Calculated properties

[r2SCAN] Mg3Si2GeP6 (C2, monoclinic): theoretical smallest direct gap = 0.863 eV